First-principles data

Q: What does optB86b-vdW give for tetragonal intermetallic Sr2Pd3CuBi4 [P-4m2, no. 115] (uniaxially strained by -2.4% along [100], zero transverse strain)?
A: The density of states within about 0.2 eV of the Fermi level is 0.444 states/eV per atom.

Q: What does HLE17 give for orthorhombic VBaSSe2 [Amm2, no. 38] (FM state)?
A: The density of states within about 0.2 eV of the Fermi level is 0.400 states/eV per atom, the spin polarisation near the Fermi level is 91.89 % and the largest spin moment on one atom is 1.932 μB.

Q: What does GGA-PBEsol give for tetragonal intermetallic Ti3In [P4/mmm, no. 123]?
A: The density of states within about 0.2 eV of the Fermi level is 1.687 states/eV per atom.

Task: estimate the DFT-LDA result for hexagonal scandium monotelluride [P6_3/mmc, no. 194].
Answer: density of states within about 0.2 eV of the Fermi level 0.531 states/eV per atom